First-principles data

Q: What does r2SCAN meta-GGA give for an O atom (of a hydroxyl; neighbours Ga at 1.84 Å (which has 4 O), In at 2.13 Å (6 O); H at 1.029 Å; 1.03 Å from the defect) at interstitial H (charge -1; as a hydroxyl; nearest metals Ga at 2.1 Å, Ga at 2.3 Å, In at 2.4 Å, Zn at 2.7 Å and Zn at 3.2 Å) in amorphous mixed oxide of indium, gallium and zinc in the atomic proportions 2:3:1 (remark: such values missed their lab check; a learned potential made the glass; the structure isn't a minimum in HSE06; metals trap two of the electrons, and in HSE06 such forms are almost never as stable as charge +1)?
A: The ¹⁷O quadrupolar coupling constant C_Q is 6.59 MHz and the electric field gradient asymmetry parameter is 0.29.

Task: estimate the HSE06 on r2SCAN geometries result for an O atom (bonded to 2 Ga and 1 Zn; to 1 In and 2 Ga without the defect; 2.58 Å from the defect) at an O vacancy (charge +2; the missing O was bonded to 2 Ga and 1 Zn; nearest metals Zn at 2.0 Å, Ga at 2.3 Å, Ga at 2.6 Å, In at 3.0 Å and Ga at 3.7 Å) in amorphous In-Ga-Zn oxide (In:Ga:Zn = 1:4:1) (remark: such values missed their lab check; a learned potential made the glass; includes a lasting rearrangement of the glass).
Answer: ¹⁷O quadrupolar coupling constant C_Q 5.62 MHz

Q: What does HSE06 on r2SCAN geometries give for an O atom (bonded to 4 In; 2.62 Å from the defect) at interstitial H (charge -1; as a hydroxyl; nearest metals In at 2.5 Å, In at 2.7 Å, In at 2.7 Å, In at 2.7 Å and In at 2.8 Å) in amorphous indium-gallium oxide (2:1 In:Ga) (remark: such values missed their lab check; a learned potential made the glass; metals trap two of the electrons, and in HSE06 such forms are almost never as stable as charge +1; includes a lasting rearrangement of the glass)?
A: The ¹⁷O quadrupolar coupling constant C_Q is 1.84 MHz.

Q: What does r2SCAN meta-GGA give for an O atom (bonded to 3 Ga; 2.61 Å from the defect) at an O vacancy (charge 0; the missing O was bonded to 2 Ga and 1 Zn; nearest metals Ga at 1.2 Å, Ga at 1.5 Å, Zn at 2.7 Å, Ga at 3.5 Å and Zn at 3.6 Å) in amorphous gallium-zinc oxide (2:1 Ga:Zn) (remark: such values missed their lab check; a learned potential made the glass; includes a lasting rearrangement of the glass)?
A: The ¹⁷O quadrupolar coupling constant C_Q is 5.46 MHz and the electric field gradient asymmetry parameter is 0.75.